First-principles data

Task: estimate the RPBE result for W on the Sc site at the coincidence interface between Al$_3$Sc(111) and N-terminated TiN(111) (interfacial solute density of one atom per 0.87 nm², 1:4 surface cells in coincidence at 0°, TiN side strained by -3.4% and -3.4%) (remark: not checked against measurements; an idealized interface, with no sites tried inside the TiN).
Answer: segregation energy from a substitutional site in bulk Al3Sc (negative if bound) (most stable site) -0.31 eV

Task: estimate the r2SCAN result for Mg substituting for Sc at the Σ11 (113)[1-10] symmetric tilt grain boundary in L12 Al3Sc (substituting on the most compressed Sc site, one solute atom per 1.11 nm²) (remark: not checked against measurements).
Answer: segregation energy from a substitutional site in bulk Al3Sc (negative if bound) 0.05 eV